First-principles data

Calculations on the band of the umbrella of CH3 bonded to N (one mode per cell) at the reacting site before the step O-Hf(NEtMe)(OH)2* + H2O → O-Hf(OH)3* + HNEtMe (earlier: Hf(NEtMe)4 binds at O-H and loses NEtMe as HNEtMe, then H2O replaces the grafted group's NEtMe with OH, releasing HNEtMe (twice)) on α-cristobalite SiO₂(101) with a single-silanol density of 4.9 nm⁻² (1.6 nm² cell) with r2SCAN+rVV10 (remark: not checked against measurements) yield an infrared intensity (per cell, field normal to the surface) of 3.5 km/mol.
With DFT (PBEsol), we obtain for the band of the Hf-N stretch of N bonded to two C and Hf (mixed with the rock of CH3 bonded to C; 3 modes per cell) at the reacting site after the step Si-H* + Hf(NEtMe)4 → Si-Hf(NEtMe)3* + HNEtMe on hydrogen-terminated silicon (100)-(2×1) with one hydrogen atom at each end of every dimer (1.2 nm² cell) (remark: not checked against measurements; the product may have lower forms) an infrared intensity (per cell, field normal to the surface) of 3.2 km/mol.
Calculations on the band of the antisymmetric C-H stretch of CH3 bonded to N (one mode per cell) at the reacting site after the step N-Hf(NH2)(NEtMe)2* + NH3 → N-Hf(NH2)2(NEtMe)* + HNEtMe (earlier: Hf(NEtMe)4 binds at N-H and loses NEtMe as HNEtMe, then NH3 replaces the grafted group's NEtMe with NH2, releasing HNEtMe) on β-Si₃N₄(0001) with NH₂ and NH coverages of 6.0 and 6.0 nm⁻² (1.5 nm² cell) with rev-vdW-DF2 (remark: not checked against measurements; the product may have lower forms) yield an infrared intensity (per cell, field normal to the surface) of 1.7 km/mol.